Computed values

Q: What does DFT-r2SCAN give for an interstitial H atom in Ti3SiC2 in P6_3/mmc, no. 194 (alternative low-energy H site with 3 Ti + 3 Si + 1 C neighbours, 2.03 Å from the closest ideal Si lattice site)?
A: The H vibrational energy ħω (lowest of three modes, frozen host lattice) is 86 meV, the H LVM energy (middle of 3 modes, fixed host) is 86 meV and the highest of the three localised-mode energies of hydrogen (frozen host) is 122 meV.